The (010) surface of HfO2 in P21212 (7.7 Å film) was studied in optB88-vdW, where its ionisation energy equals 3.86 eV.
The point defect In_Al (3-fold site) in Ba5Al5Pb in P-6m2 (1 in 15) was studied in DFT-r2SCAN, where its mean distance between the dopant and its 3 nearest neighbours equals 2.839 Å and its per-atom volume change ΔV/V_0 equals 0.690 %.
Within DFT (LDA), a (100)-oriented FeB-type titanium monosilicide surface (9.8 Å film) is found to have a density of electronic states g(E) within roughly 0.2 eV on either side of the Fermi level of 0.573 states/eV per atom.
Within DFT (LDA), the point defect V_Sb (q = 0) (site 1 of 4) in ordered Sb2Se0.5Te2.5 in P1 (30-atom cell, from the pure elements) (remark: doubtful: it includes the strain energy of another functional's geometry) is found to have a defect formation energy of 1.51 eV.
Zr4AlPb in P-6m2 was studied in SevenNet-0 (machine-learned potential), where its bulk elastic modulus equals 92 GPa.
The point defect Ti_Ta in cubic KTO (1 in 8) was studied in DFT-PBEsol, where its substitution energy E_sub equals 2.10 eV.
a (100)-oriented Co2HfSi2 surface in I4/mmm (7.4 Å film) was studied in SevenNet-l3i5 (machine-learned potential), where its surface energy γ equals 2.15 J/m2.
Within DFT-PBEsol, LiAsSe2 in C2/m is found to have a theoretical E_LUMO − E_HOMO of 0.130 eV.